First-principles data

1. BaAlGaSe₄ (barium aluminum gallium selenide) (Ama2, orthorhombic), uniaxial [001] strain of -3%: r²SCAN calculated bandgap 2.78 eV